Q: What does AM05 give for Al5Ge [#65]?
A: The density of electronic states g(E) within roughly 0.2 eV on either side of the Fermi level is 0.406 states/eV per atom.

Q: What does optB86b-vdW give for Pt2ZrS3Se3 [#156] (under 2 GPa pressure)?
A: The density of electronic states g(E) within roughly 0.2 eV on either side of the Fermi level is 0.135 states/eV per atom.

Q: What does WC give for Au4AgSn3 [#25] (+2% [001] uniaxial strain)?
A: The density of electronic states g(E) within roughly 0.2 eV on either side of the Fermi level is 0.388 states/eV per atom.

Q: What does MS2 give for TiAgAl5 [#123]?
A: The density of electronic states g(E) within roughly 0.2 eV on either side of the Fermi level is 0.384 states/eV per atom.

Q: What does HISS give for W5Mo4 [I4/mmm] (-3% biaxial strain in the (100) plane)?
A: The density of electronic states g(E) within roughly 0.2 eV on either side of the Fermi level is 0.329 states/eV per atom, the strain-induced change in total energy is 62.75 meV/atom and the avg. in-plane stress (+ = tension) is -21.95 GPa.

Q: What does DFT-r2SCAN give for rock-salt ScSe [#225] (under biaxial strain of -2% in the (001) plane)?
A: The density of electronic states g(E) within roughly 0.2 eV on either side of the Fermi level is 0.572 states/eV per atom, the mean Fermi velocity ⟨vF⟩ is 6.837 10⁵ m/s, the strain-induced change in total energy is 12.85 meV/atom and the avg. in-plane stress (+ = tension) is -5.339 GPa.

Task: estimate the rSCAN result for Au2Al [#225].
Answer: density of electronic states g(E) within roughly 0.2 eV on either side of the Fermi level 0.319 states/eV per atom and mean Fermi velocity ⟨vF⟩ 13.67 10⁵ m/s

Task: estimate the rVV10 result for ZrTi2S5Se [#156].
Answer: density of electronic states g(E) within roughly 0.2 eV on either side of the Fermi level 0.167 states/eV per atom, isotropic shear modulus μ (Hill approximation) 25.23 GPa, VRH-averaged elastic modulus E 62.56 GPa, second-order elastic constant C11 128.3 GPa, second-order elastic constant C12 29.11 GPa and second-order elastic constant C13 12.12 GPa

Task: estimate the DFT (LDA) result for In3AlTe6 [#146].
Answer: density of electronic states g(E) within roughly 0.2 eV on either side of the Fermi level 0.115 states/eV per atom

Task: estimate the N12 result for ScSb [P63/mmc] (at 1 GPa).
Answer: density of electronic states g(E) within roughly 0.2 eV on either side of the Fermi level 0.273 states/eV per atom and mean Fermi velocity ⟨vF⟩ 5.284 10⁵ m/s

Q: What does WC give for FePdCu2 [#99]?
A: The density of electronic states g(E) within roughly 0.2 eV on either side of the Fermi level is 0.598 states/eV per atom, the mean Fermi velocity ⟨vF⟩ is 4.265 10⁵ m/s, the electron spin polarization in an energy window around EF is -45.27 % and the largest atomic spin magnetic moment is 2.836 μB.

Q: What does rMS-RPBEl give for Sn2Au4SbBi [#139] (remark: doubtful)?
A: The density of electronic states g(E) within roughly 0.2 eV on either side of the Fermi level is 0.518 states/eV per atom.

Task: estimate the vdW-DF3-opt2 result for Mo3C2 [#167].
Answer: density of electronic states g(E) within roughly 0.2 eV on either side of the Fermi level 0.740 states/eV per atom

Q: What does DFT-HSE06 give for TiNb2Al2 [#127]?
A: The density of electronic states g(E) within roughly 0.2 eV on either side of the Fermi level is 0.508 states/eV per atom.

Task: estimate the DFT-r2SCAN result for W2VMo [#225].
Answer: density of electronic states g(E) within roughly 0.2 eV on either side of the Fermi level 0.430 states/eV per atom and mean Fermi velocity ⟨vF⟩ 7.110 10⁵ m/s

Q: What does PBEsol+U give for RbKCaO2 [#107]?
A: The density of electronic states g(E) within roughly 0.2 eV on either side of the Fermi level is 0.985 states/eV per atom.

Task: estimate the rSCAN result for NbNi2 [Cmcm].
Answer: density of electronic states g(E) within roughly 0.2 eV on either side of the Fermi level 0.594 states/eV per atom

Q: What does DFT (LDA) give for Cu3Au-type ZnPt3 (remark: doubtful)?
A: The density of electronic states g(E) within roughly 0.2 eV on either side of the Fermi level is 0.879 states/eV per atom and the mean Fermi velocity ⟨vF⟩ is 4.147 10⁵ m/s.

Task: estimate the SCAN+rVV10 result for Au7Co [#225] (remark: not the ground state).
Answer: density of electronic states g(E) within roughly 0.2 eV on either side of the Fermi level 0.323 states/eV per atom, electron spin polarization in an energy window around EF -6.08 % and largest atomic spin magnetic moment 2.019 μB

Task: estimate the AM05 result for C54 TiSi2 [#70] (+2.4% [100] uniaxial strain).
Answer: density of electronic states g(E) within roughly 0.2 eV on either side of the Fermi level 0.360 states/eV per atom, strain-induced change in total energy 7.587 meV/atom and σ_uniaxial (tensile > 0) 7.285 GPa

Q: What does AM05 give for 4H-Au [#194] (initialized in the P63/mmc phase)?
A: The density of electronic states g(E) within roughly 0.2 eV on either side of the Fermi level is 0.289 states/eV per atom.

Task: estimate the r2SCAN+SOC result for SrPd2In [#194] (+1% [11-20] uniaxial strain).
Answer: density of electronic states g(E) within roughly 0.2 eV on either side of the Fermi level 0.463 states/eV per atom, strain-induced change in total energy 0.517 meV/atom and σ_uniaxial (tensile > 0) 0.812 GPa

Task: estimate the DFT (LDA) result for Ti2Ni3 [#12] (in the unit cell of Ti2Au3).
Answer: density of electronic states g(E) within roughly 0.2 eV on either side of the Fermi level 1.049 states/eV per atom

Q: What does DFT-PBEsol give for TaNbMo6 [#123]?
A: The density of electronic states g(E) within roughly 0.2 eV on either side of the Fermi level is 0.473 states/eV per atom, the isotropic shear modulus μ (Hill approximation) is 114.2 GPa, the VRH-averaged elastic modulus E is 298.9 GPa, the second-order elastic constant C11 is 405.2 GPa, the second-order elastic constant C12 is 218.2 GPa and the second-order elastic constant C13 is 156.3 GPa.

Q: What does SCAN give for MoSiSb [#129]?
A: The density of electronic states g(E) within roughly 0.2 eV on either side of the Fermi level is 0.601 states/eV per atom.

Task: estimate the LDA+SOC result for AuCdAs [#156].
Answer: density of electronic states g(E) within roughly 0.2 eV on either side of the Fermi level 0.420 states/eV per atom and mean Fermi velocity ⟨vF⟩ 7.920 10⁵ m/s

Task: estimate the DFT (LDA) result for Mg4CuZn [#97] (remark: doubtful).
Answer: density of electronic states g(E) within roughly 0.2 eV on either side of the Fermi level 0.294 states/eV per atom

Task: estimate the r2SCAN+SOC result for Hg4SSeTe2 [#160] (in the unit cell of Cd4SSeTe2).
Answer: density of electronic states g(E) within roughly 0.2 eV on either side of the Fermi level 0.033 states/eV per atom

Task: estimate the HSE12s result for MgPtPd2 [P4/mmm] (-2% biaxial strain in the (001) plane).
Answer: density of electronic states g(E) within roughly 0.2 eV on either side of the Fermi level 0.661 states/eV per atom, mean Fermi velocity ⟨vF⟩ 4.846 10⁵ m/s and avg. in-plane stress (+ = tension) -3.026 GPa

Task: estimate the rSCAN result for Pd2GeSi [#99].
Answer: density of electronic states g(E) within roughly 0.2 eV on either side of the Fermi level 0.239 states/eV per atom

Q: What does DFT (LDA) give for W2VS3Se3 [#8]?
A: The density of electronic states g(E) within roughly 0.2 eV on either side of the Fermi level is 0.393 states/eV per atom.

Task: estimate the WC+SOC result for HfTaNb2Ge2 [#107].
Answer: density of electronic states g(E) within roughly 0.2 eV on either side of the Fermi level 0.403 states/eV per atom